Calculated properties

IrO2 in P4_2/mnm, Li diffusion by exchange with a vacancy, on Ir's site, paired with a vacancy of Ir by PBEsol on r²SCAN geometries (remark: the same calculation in r2SCAN missed its lab check; a structure wasn't relaxed in its final electronic state) → E_a for diffusion at constant c_v 4.33 eV
acid hydrolysis of the Si–O bond in the low-k organosilicate cluster model Si(CH3)(OH)2-OSiH3 by aqueous H3O⁺, no further explicit waters, etchant at 1 mol/L, associative path by PBE0-D3(BJ)/SMD//B3LYP-D4 (remark: this method missed its lab check; with so few waters the barrier may be far off) → effective activation Gibbs energy at 25 °C (maximum rise above the lowest preceding minimum, reactants included) 80.0 kJ mol⁻¹, common logarithm of the transition-state theory (TST) rate per bond per second in 1 molar etchant at 25 °C -1.2
I abstraction from adsorbed SiI2N(C(CH3)(NCH3))(CH3), giving SiIN(C(CH3)(NCH3))(CH3)* and I*, on Ni/Si-terminated NiSi(010) (axes b < a < c) by harmonic transition-state theory on optB88-vdW//rev-vdW-DF2 (remark: the same calculation in rev-vdW-DF2 missed its lab check on barriers) → log10 of the forward rate constant in s⁻¹ at 200 °C 12.1, log10 of the forward rate constant in s⁻¹ at 300 °C 12.2, log10 of the forward rate constant in s⁻¹ at 400 °C 12.2, log10 k_b (s⁻¹ per site, unit coverages) at 300 °C 6.9
the reaction C2H5* + O* → CH3CH* + OH* on Rh(100) by rev-vdW-DF2 → C–H distance in the transition state, breaking bond 1.37 Å, transition-state H–O distance for the bond being formed 1.24 Å, transition-state imaginary-mode wavenumber with immobile slab atoms, sign dropped 1463 cm⁻¹, Q_ads^TS (Bader, net) -0.70 e, zero-point energy correction to the forward activation energy -0.13 eV
bare (10-10) surface of GaN, ordered monolayer of the carboxylic acid C12H24O3 (R-COOH → RCOO* + H*, R = 11-hydroxyundecyl, H* on a surface anion), 2.43 molecules per nm², 2 per cell by rev-vdW-DF2 (remark: this kind of calculation missed its lab check; such tilts were far too large) → mean polar angle of the tail axes w.r.t. the surface normal 66.5 deg
amorphous In-Ga-Zn-O (In:Ga:Zn = 3:2:1), O atom (bonded to 3 In; 3.03 Å from the defect) at an O vacancy (charge 0; the missing O was bonded to 2 In, 1 Ga and 1 Zn; nearest metals In at 1.7 Å, Ga at 1.8 Å, Zn at 2.2 Å, In at 2.4 Å and In at 3.4 Å) by r²SCAN (remark: not checked against measurements; a learned potential made the glass; with the core hole its sign may differ) → O 1s binding energy shift in the initial-state approximation, relative to the O mean in the pristine film -0.14 eV, initial-state O 1s core-level binding energy shift relative to the same atom in the defect-free structure -0.02 eV
Na-for-Ta substitution in amorphous Ta39Al14N47, mean over sites by RPBE on r²SCAN geometries (remark: not checked against measurements; a learned potential made the glass; only 2 sites gave a value; sites were chosen for an easy hop of the host's atom) → E_b(solute–V_Ta), neighbouring pair, positive for attraction -0.57 eV, vacancy-mediated migration barrier into an adjacent Ta vacancy 0.50 eV, vacancy-hop activation energy relative to Ta self-diffusion (migration barrier difference minus binding energy) -0.48 eV
gas-phase dissociation Cr(C2Me2)(CO)4 → Cr(CO)4 + MeC≡CMe, C2Me2: 2-butyne by B2GP-PLYP-D3(BJ)//ωB97X-D3(BJ) (remark: not checked against measurements) → BDE at 0 K 2.21 eV
gaseous Ge(OH)(iPr-amd)⁺, doublet, cation of: (N,N'-diisopropylacetamidinato)(hydroxo)germanium by ωB97X-D3(BJ) → r(Ge-O) 1.750 Å, shortest central atom–ligand distance d(Ge–N) 1.906 Å, max. central atom-ligand distance d(Ge-N) 1.914 Å, N–Ge–N angle 69 deg, minimum N-Ge-O angle 109 deg, largest N–Ge–O bond angle 114 deg
a-In2O3, In atom (bonded to 6 O at 2.10 to 2.24 Å), defect-free, quenched sample 7 by r²SCAN with semicore states (remark: such values missed their lab check, which had only other elements; a learned potential made the glass) → C_Q(¹¹⁵In) -143 MHz
B4 ZnO, pair made of a vacant O site and an In-for-Zn substitution, net spin 0 μB at charge +3 and 1 μB at charge +2, in a metastable form at charge +2 by r²SCAN (remark: one charge is never the lowest (negative U); the pair isn't bound at some charges; one charge would lose its carrier to a band) → mass-weighted displacement ΔQ between charge states +3 and +2 11.17 amu^½ Å, maximum atomic displacement between charge states +3 and +2 0.94 Å
Si-N bond breaking by H2PO4⁻ (aqueous, SiO_xN_y cluster model Si(OSiH3)3-NHSiH3), 3 further explicit waters, etchant at 1 mol/L, associative path by ωB97M-V/C-PCM//B3LYP-D4 (remark: this method missed its lab check) → product-complex free energy at 25 °C, referenced to the free reactants 7.8 kJ mol⁻¹
amorphous indium-zinc oxide (5:1 In:Zn), In atom (bonded to 5 O at 2.03 to 2.36 Å), defect-free, quenched sample 5 by LAK on r²SCAN geometries (remark: such values missed their lab check, which had only other elements; a learned potential made the glass) → C_Q(¹¹⁵In) -220 MHz
Janus monolayer of SnS-type SnSiSe2 with the SiSe half above and the SnSe half below, uniform polarization reversal at fixed lattice by GGA-PBEsol (remark: not checked against measurements; the gap closes away from the polar form, so it's sensitive to the k-mesh) → FE switching barrier height 104.17 meV per 4-atom cell
lone Sb ad-atom directly on RuAl(110), with no layer in between, unreacted with the surface by r²SCAN+rVV10 (remark: this method missed its lab check; the program warned about an electronic state; the slab's magnetism may be an artefact) → energy required to remove the adatom from the surface to vacuum as a free atom 4.35 eV
Cu3Sn in Pmmn, decohesion between adjacent (010) planes, D0a structure, axes b < c < a, cut between atomic planes 2.14 Å apart, with Cu and Sn outermost on both sides by r²SCAN → normal traction T_n at rigid opening δ = 1.05 Å 11.5 GPa, normal traction T_n at rigid opening δ = 1.4 Å 6.86 GPa, normal traction T_n at rigid opening δ = 1.9 Å 3.33 GPa, normal traction T_n at rigid opening δ = 2.6 Å 1.39 GPa, normal traction T_n at rigid opening δ = 3.6 Å 0.39 GPa
surface-hydroxylated m-HfO2(-111) (2.3 OH_t and 2.3 OH_br per nm²), I atom (bonded to Hf of the surface; accepting 2 H bonds from O) of reacted SiI4 (split into I3Si (on Hf and O) and I (on Hf)), coverage 0.76 per nm² by r²SCAN+rVV10 (remark: other products may be lower) → I–Hf bond length to the surface 3.07 Å, shortest HB length r_HB (H to acceptor, accepted from O–H) 2.32 Å, Δz above the uppermost heavy atom of the adsorbate-free surface 1.3 Å
amorphous indium-zinc oxide (1:1 In:Zn), In atom (bonded to 5 O; to 6 O without the defect; 3.52 Å from the defect) at interstitial H (charge -1; as a hydroxyl; nearest metals Zn at 2.5 Å, In at 2.6 Å, In at 2.8 Å, Zn at 2.8 Å and In at 3.5 Å) by r²SCAN (remark: such values missed their lab check, which had only other elements; a learned potential made the glass; it may ionize in a larger cell; metals trap two of the electrons, and in HSE06 such forms are almost never as stable as charge +1; includes a lasting rearrangement of the glass) → C_Q(¹¹⁵In) -200 MHz, η_Q 0.55
oxygen vacancy with 2 incorporated hydrogen atoms near the interface of amorphous La2O3 on amorphous SiO2, 0.5 Å into the amorphous La2O3 from interface 1 by HSE (remark: one site in one model; a metastable level; the passivant doesn't stay bonded at the defect; includes a wider rearrangement of the stack; an unsure charge correction; this method missed its lab check) → defect level (+4/+3) above E_V of a-La2O3 3.58 eV, defect level (+3/+2) above E_V of a-La2O3 1.27 eV
β-Ga2O3, pair made of a S-for-O substitution and a Li-for-Ga substitution, charge -1, spin 1/2, on the Ga site with 4 O at a mean 1.84 Å and the O site with 3 Ga at a mean 1.91 Å, about Cs symmetry by HSE (remark: this charge is never the stable one) → total spin-up minus spin-down population of the Ga atoms 0.00 electrons, total spin-up minus spin-down population of the Li atoms 0.01 electrons, total spin-up minus spin-down population of the O atoms 0.25 electrons, total spin-up minus spin-down population of the S atoms 0.75 electrons
(Ca, Ta) co-doped monoclinic Hf0.5Zr0.5O2 (P21/c) with 3.12% Ca and 6.25% Ta on the cation sites, stress-free, one quasi-random Zr15Hf14Ta2CaO64 cell by HSE → one third of the trace of the static dielectric tensor at fixed strain 18.6, minimum principal value of the static relative permittivity tensor at fixed strain 15.4, intermediate principal component of the static permittivity tensor (clamped) 19.3, largest principal low-frequency dielectric constant, clamped (fixed strain) 21.1
the reaction CH3CCH* → CH2CCH* + H* on Hf/N-terminated HfN(100) by optB88-vdW//rev-vdW-DF2 (remark: the same calculation in rev-vdW-DF2 missed its lab check) → forward activation barrier from the adsorbed reactant 1.14 eV, transition-state energy relative to the gas-phase reactant -0.70 eV
(001) surface of SnF4, reaction Sn* + 4 F* + 4 SiBr4(g) → Sn vacancy + SnBr4(g) + 4 SiFBr3(g) at a top Sn atom (originally bonded to 6 F), 1.65 nm² cell by rev-vdW-DF2//r²SCAN+rVV10 (remark: r2SCAN+rVV10 missed its lab check on which materials etch) → net reaction energy per atom removed -0.82 eV
Si2CN4 in Aea2, Ir-for-C substitution, with the pure elements as reservoirs by HSE (remark: a hybrid suits this metal reservoir poorly; not checked against measurements) → defect formation energy ΔH_D,q (q = -3, E_F = E_V) 17.43 eV, defect formation energy ΔH_D,q (q = -4, E_F = E_V) 23.01 eV
amorphous indium-gallium oxide (2:1 In:Ga), O atom (bonded to 3 In; 3.10 Å from the defect) at an O vacancy holding one H (charge +1; as H on metal; the missing O was bonded to 1 In and 2 Ga; nearest metals Ga at 1.9 Å, Ga at 2.5 Å, In at 2.6 Å, In at 2.9 Å and Ga at 3.6 Å) by r²SCAN (remark: such values missed their lab check; a learned potential made the glass) → oxygen-17 quadrupolar coupling C_Q 5.60 MHz, η_Q 0.75
the aqueous cleavage of the Si-O bond of Si(CH3)2(OH)-OSiH3 (a cluster model of a low-k organosilicate) by two HF, 3 further explicit waters, etchant at 1 mol/L, its parts already together, an alternative to the lowest path found, direct path with no adduct by ωB97M-V/SMD//B3LYP-D4 (remark: this method missed its lab check) → effective activation Gibbs energy at 25 °C (maximum rise above the lowest preceding minimum, reactants included) 79.8 kJ mol⁻¹
dissociation of adsorbed CH3CH2CH2CH into adsorbed CH3CH2CH2C and H on the Co/Si-terminated CoSi2(110) surface by harmonic transition-state theory on r²SCAN+rVV10//rev-vdW-DF2 (remark: the same calculation in rev-vdW-DF2 missed its lab check on barriers) → log10 of the forward rate constant in s⁻¹ at 200 °C -0.2, log10 of the forward rate constant in s⁻¹ at 300 °C 2.2, log10 of the forward rate constant in s⁻¹ at 400 °C 3.9, log10 k_b (s⁻¹ per site, unit coverages) at 300 °C 3.1
ordered AlSb0.75As0.25 in P-43m, interstitial Mn, an ordered alloy by DD-RSH-CAM (remark: a lower state may be missing; a less sure level; this method missed its lab check on levels) → zero-phonon line (ZPL) for hole capture at q = +1 0.89 eV, d_FC (hole capture, initial charge state +1) 0.07 eV, photoluminescence peak energy for radiative recombination of a valence-band hole with the defect in charge state +1 0.81 eV, luminescence band width at 300 K for capture of a hole by the defect with charge +1 0.14 eV
clean Ge(100)-p(2×2) with buckled dimers, surface Ge atom (bonded to 3 Ge, and to Cl of the adsorbate; 0.6 Å below the adsorbate-free surface's top heavy atom) beside intact adsorbed BCl3, coverage 0.78 per nm² by r²SCAN ΔSCF on r²SCAN+rVV10 geometries (remark: its lab check passed, but had no case like this; partly dissociated, with a bond stretched by over 18%; a 3p hole stands in for the 3d one; at best metastable, as a reacted form is lower) → binding energy E_b of the germanium 3d5/2 level with respect to the vacuum level of the surface without adsorbates (calibrated to one measured line) 34.13 eV, Ge 3d5/2 binding energy shift relative to the substrate peak 0.33 eV, Ge 3d5/2 initial-state shift vs. the substrate line 0.25 eV, screening component of the substrate-referenced germanium 3d5/2 binding-energy shift 0.08 eV
rutile TiO2, Ta-for-Ti substitution, charge 0, spin 1/2, about C2v symmetry, nucleus: Ti with 6 O at 1.93 to 2.00 Å, 3.56 Å from the atom with the most spin, mean of 2 alike by HSE (remark: the defect's images may have set the spin's place) → integrated spin magnetization in the atom's Voronoi volume 0.016 electrons, integrated s spin density inside the atomic PAW sphere 0.001 electrons, local p-channel spin population (PAW-sphere projection) 0.001 electrons, atomic d spin population ρ_d (PAW sphere) 0.016 electrons
WS2 in P6_3/mmc, 2H polytype, in tension along [2-1-10], other stresses relaxed by r²SCAN+rVV10 (remark: the structure may change to another form before the highest stress) → transverse strain along [0001] at 15.3% tensile strain -2.9 %, transverse strain along [0001] at 15.6% tensile strain -3.0 %, transverse strain along [0001] at 15.9% tensile strain -3.1 %, transverse strain along [0001] at 16.2% tensile strain -4.2 %, transverse strain along [0001] at 16.6% tensile strain -4.2 %, transverse strain along [0001] at 16.9% tensile strain -4.8 %
α-cristobalite SiO2(101) with 4.9 single silanols per nm², band of the O-C stretch of CH3 bonded to O (the 2nd highest in wavenumber of 3 such; one mode per cell) at the reacting site before the step O-Hf(OMe)3* + H2O → O-Hf(OH)(OMe)2* + MeOH (earlier: Hf(OMe)4 monomer binds at O-H and loses OMe as MeOH), 1.6 nm² cell by r²SCAN+rVV10 → mean bond length ⟨r⟩ of the stretching bonds 1.415 Å, Cartesian interatomic force constant along the bond 21.3 eV/Å²